Computed values

[PBEsol+D3(BJ)] BiAuMgTe₃ (space group P2₁/m, No. 11): DOS near E_F (about ±0.4 eV) = 0.251 states/eV per atom
[N12] Al₄Mo (space group Cm, No. 8), silver replacing molybdenum (11-fold site), 1 in 6: DOS near E_F (about ±0.4 eV) = 0.259 states/eV per atom
[HISS] Sr₅Ge₃ (space group I4/mcm, No. 140): DOS near E_F (about ±0.4 eV) = 0.325 states/eV per atom
[HSE06+D3(BJ)] TaHf₃S₂Te₅Se (space group Pm, No. 6): DOS near E_F (about ±0.4 eV) = 0.289 states/eV per atom
[HSE12] IrAl3 (space group P63/mmc): DOS near E_F (about ±0.4 eV) = 0.157 states/eV per atom
[PBEsol] Sn₄In₂CuAu (space group P3m1, No. 156), neutral indium-on-tin antisite (next to 3 Cu), 32-atom cell: DOS near E_F (about ±0.4 eV) = 0.455 states/eV per atom
[PBEsol] Cu₃AsS₄ (space group I4̄2m, No. 121), lead replacing copper (site 1 of 2), 1 in 15: DOS near E_F (about ±0.4 eV) = 0.275 states/eV per atom
[r2SCAN] WTa₃S₇Se (space group Cm, No. 8), nitrogen replacing sulfur (site 6 of 7), 1 in 21: DOS near E_F (about ±0.4 eV) = 0.434 states/eV per atom
[mBEEF] AgAl7 (space group R-3m): DOS near E_F (about ±0.4 eV) = 0.340 states/eV per atom
[PBEsol] Bi₃La₇N₂ (space group I4/mmm, No. 139): DOS near E_F (about ±0.4 eV) = 0.778 states/eV per atom
[BLYP] Al₂Au₈Y (space group C2/m, No. 12), lanthanum replacing yttrium, 1 in 4: DOS near E_F (about ±0.4 eV) = 0.299 states/eV per atom
[r²SCAN+rVV10] Cu6InO8 (space group Fm-3m), Cd substituting for In, 1 in 4: DOS near E_F (about ±0.4 eV) = 0.434 states/eV per atom
[HSE06] Co5Ni2Al7 (space group P-1): DOS near E_F (about ±0.4 eV) = 0.256 states/eV per atom, degree of spin polarisation around E_F = 4.64 %, largest atomic spin magnetic moment = 1.202 μ_B
[r²SCAN+SOC] Pd12Zn3Bi (space group P4/mmm): DOS near E_F (about ±0.4 eV) = 0.733 states/eV per atom
[r2SCAN] Ba2SrFeO6 (space group I4/m) (remark: doubtful): DOS near E_F (about ±0.4 eV) = 0.398 states/eV per atom, degree of spin polarisation around E_F = -87.78 %, largest atomic spin magnetic moment = 2.428 μ_B
[GAM] Mn₂₃C₆ (space group Fm3̄m, No. 225), oxygen replacing carbon, 1 in 6 (remark: doubtful): DOS near E_F (about ±0.4 eV) = 0.894 states/eV per atom, degree of spin polarisation around E_F = 10.21 %, M_tot per cell = 18.78 μ_B, largest atomic spin magnetic moment = 3.082 μ_B